r2SCAN run on RuTeSe [P213], temperature: 300, carriers: electrons, doping: 19 finished: electron mobility μe at 300 K along the second-highest-mobility axis (AMSET) = 458 cm²/(V s), fraction of electron scattering due to polar phonons in the pure crystal at 300 K = 100 %, polar optical phonon scattering rate of electrons in the pure crystal at 300 K = 11.3 per ps, electron mobility at n = 10¹⁹ cm⁻³ and 300 K (AMSET) = 368 cm²/(V s), AMSET n-type conductivity at 300 K for n = 10¹⁹ cm⁻³ = 589 S/cm, (S²σ)_max along the best-performing axis (n-type, T = 300 K, AMSET) = 21.3 μW/(cm K²)
r2SCAN+rVV10 run on orthorhombic B3 F1 N2 O1 [Pnnm] finished: formation energy = -1.97 eV per atom
r2SCAN+U run on LaFeGe2O7 [P3221] finished: volume = 13.9 Å³ per atom
r2SCAN+U+rVV10 run on Cu9O8(O2) [P21/c] finished: modulus of elasticity in shear = 42 GPa, elastic modulus = 114 GPa